Simulation summary

Task: estimate the r2SCAN-D4//ωB97X-D3(BJ) result for the oxidative addition reaction Ru(CO)4 + SiH2Cl2 → RuH(SiHCl2)(CO)4 in the gas phase (remark: the same calculation in ωB97M-V missed its lab check on transition metals' reaction enthalpies).
Answer: ΔH_rxn at 298 K -145.1 kJ/mol

Task: estimate the DFT-PBEsol result for a perovskite CaTiO3 supercell of 8 formula units with 2 Ti replaced by Ga and 1 O removed (lowest arrangement found, stress-free, space group Pm, pseudocubic axes a ≤ b ≤ c) (remark: not checked against measurements; includes local shifts around the defects).
Answer: average Ti polar off-centering along a 0.032 Å, average b-axis polar displacement of titanium atoms 0.009 Å and average polar displacement of Ti along c 0.000 Å